Calculated properties

Calculations on VMoS4 (Pm) (on the lattice of ZrMoS4) with HSE06+D3(BJ) yield a lowest optical-branch frequency at the BZ center (negative for an imaginary mode) of 153.2 cm⁻¹.
Calculations on Al3In5 (Amm2) with HISS yield an atomic volume of 23 Å³ per atom.
Calculations on ZrPtSSe₃ (P3m1) (under biaxial strain of +2.25% in the (0001) plane, other dimensions fixed) with SCAN+rVV10 yield a strain energy Es of 12.66 meV atom⁻¹ and an average in-plane normal stress (+ tensile, − compressive) of 3.856 GPa.
Calculations on Rb₃SeO₄H (P4̄3m) with r2SCAN (remark: doubtful: two programs disagree under PBEsol) yield a conduction-band effective mass of 0.89 m_0.
Calculations on Be₂Zn₂TeSe₃ (Pm) (ε_biax = -2% in the (100) plane) with r2SCAN+SOC yield a strain energy Es of 8.143 meV atom⁻¹ and an average in-plane normal stress (+ tensile, − compressive) of -3.168 GPa.
Calculations on SiSSe (C2/m) with HSE06+D3 yield a minimum first-shell coordination distance d_min of S of 2.130 angstrom and a maximum first-shell bond length around sulfur of 2.130 angstrom.
With r2SCAN, we obtain for Y₄ZrCu (P4/mmm) a D_calc of 5.146 g cm⁻³, a ⟨dNN⟩ of 3.159 angstrom, a cell length a of 3.451 angstrom, a cell length c of 13.83 angstrom and an average distance from the Y site to the atoms in its nearest-neighbour shell of 3.395 angstrom.
Calculations on In5P4Sb (Cm) with PET-OMAD-S (machine-learned potential) yield an atomic volume of 27 Å³ per atom.
Calculations on Ni₄AlGe₃ (Im3̄m) with r2SCAN yield a cell length a of 5.809 angstrom, a D_calc of 8.127 g cm⁻³ and a ⟨dNN⟩ of 2.515 angstrom.
Calculations on Al₇As₂Sb₅ (R3m) with PBEsol (remark: without LO-TO splitting) yield a top zone-centre optical mode of 359 cm⁻¹.
Calculations on C49 HfSi₂ with SG4 yield a density of electronic states g(E) within roughly 0.2 eV on either side of the Fermi level of 0.239 states/eV per atom.
Calculations on Cu₃VS₃Se (R3m) with MACE-MPA-0 (machine-learned potential) (remark: without LO-TO splitting) yield a top zone-centre optical mode of 412 cm⁻¹.